DFT results

O2 S1 (space group Fdd2)
functional: PET-OMAD-S (machine-learned potential)
wavenumber of the lowest-lying optical phonon at the Brillouin zone centre (negative if imaginary): 37.04 cm^-1